SrCaAg6 (Pmm2) was studied in r2SCAN meta-GGA, where its elastic constant C44 equals 16.4 GPa, its elastic constant C55 equals 21.0 GPa and its elastic constant C66 equals 27.1 GPa.